Calculated properties

| compound | system | functional | remark | reaction enthalpy at 298 K [eV] |
|---|---|---|---|---|
| the reaction MoH2Cp2(g) + 10 O2(g) → Mo(s) + 10 CO2(g) + 6 H2(g) | - | ωB97M(2) with measured sublimation enthalpies | the same calculation in ωB97M-V missed its lab check | -42.60 |
| reaction WO2Cl2(g) + 2/3 NH3(g) → W(s) + 1/3 N2(g) + O2(g) + 2 HCl(g) | - | CCSD(T) with measured sublimation enthalpies | - | 5.79 |
| gas–solid reaction 5 TiF4(g) + 16 Si2Cl6(g) → Ti5Si3(s) + 19 SiCl4(g) + 10 SiCl2F2(g) | - | CCSD(T) with measured sublimation enthalpies and rev-vdW-DF2's formation energy of the solid | - | -10.47 |
| the reaction TiCl4(g) + 8 SiH2I2(g) → TiSi2(s) + 4 SiI4(g) + 2 SiCl2(g) + 8 H2(g) | - | ωB97M-V with measured sublimation enthalpies and rev-vdW-DF2's formation energy of the solid | this method missed its lab check | 1.62 |
| reaction Ir(EtCp)(cod)(g) + 1/2 CH3OH(g) → Ir(s) + cod(g) + EtCpH(g) + 1/2 HCHO(g) | EtCpH: 1-ethylcyclopentadiene, cod: 1,5-cyclooctadiene | CCSD(T) with measured sublimation enthalpies | - | 0.96 |
| reaction Rh(EtCp)(chd)(g) + 69/2 O3(g) → Rh(s) + 13 CO2(g) + 69/2 O2(g) + 17/2 H2O(g) | chd: 1,3-cyclohexadiene | CCSD(T) with measured sublimation enthalpies | - | -129.67 |
| reaction Co(Me-amd)2(g) + 8 H2O(g) → Co(s) + 4 CO2(g) + 4 HCN(g) + 15 H2(g) | Me-amd: N,N'-dimethylacetamidinate | ωB97M-V with measured sublimation enthalpies | this method missed its lab check | 8.37 |
| reaction NiCp(NO)(g) + 23/2 O3(g) → Ni(s) + 5 CO2(g) + 1/2 N2(g) + 23/2 O2(g) + 5/2 H2O(g) | - | ωB97M(2) with measured sublimation enthalpies | the same calculation in ωB97M-V missed its lab check | -48.60 |
| reaction Ti(N(CH3)2)2Cl2(g) + 2 Al(CH3)3(g) + 3/2 H2(g) → TiAl(s) + Al(CH3)Cl2(g) + 2 CH3NCH2(g) + 5 CH4(g) | - | ωB97M(2) with measured sublimation enthalpies and rev-vdW-DF2's formation energy of the solid | the same calculation in ωB97M-V missed its lab check | -0.48 |
| reaction 2 MoOCl4(g) + Si2H6(g) → MoSi2(s) + MoO2Cl2(g) + 3 Cl2(g) + 3 H2(g) | - | CCSD(T) with measured sublimation enthalpies and rev-vdW-DF2's formation energy of the solid | - | 2.65 |
| reaction 1/2 [Cu(Me-amd)]2(g) + Zn(C2H5)2(g) → Cu(s) + Zn(Me-amd)(C2H5)(g) + 1/2 C2H4(g) + 1/2 C2H6(g) | Me-amd: N,N'-dimethylacetamidinate | ωB97M(2) with measured sublimation enthalpies | the same calculation in ωB97M-V missed its lab check | -0.59 |
| reaction Ti(N(CH3)2)4(g) + 3 AlH3(N(CH3)3)(g) → Al3Ti(s) + 3 N(CH3)3(g) + 4 CH3NCH2(g) + 13/2 H2(g) | - | ωB97M(2) with measured sublimation enthalpies and rev-vdW-DF2's formation energy of the solid | the same calculation in ωB97M-V missed its lab check | 4.70 |